* TaV3Te8 (P-6m2), neutral V-on-Te antisite (site 2 of 4), 36-atom cell: rVV10 mean outward shift of the defect site's first shell of neighbours -0.252 Å, largest shift of a host atom 0.253 Å
* hexagonal Ga2S3, Te_{Ga} center (site 1 of 2), sublattice concentration 1/12: r2SCAN meta-GGA lattice constant a 6.588 Å, lattice constant c 18.14 Å, mean distance from the doped site to its 4 nearest neighbours 2.745 Å, change in volume per atom 3.634 %